DFT results

DFT-PBEsol gives the (11-20) surface of Hg2Zn3Se3Te2 in R3m (8.5 Å film) a surface energy per unit area of 0.20 J/m².
BEEF-vdW predicts that a neutral Te vacancy (2-fold site) in TaPtTe5 in P21/m (28-atom cell) has a D(E) averaged from about 0.4 eV below to about 0.4 eV above E_F of 0.361 states/eV per atom.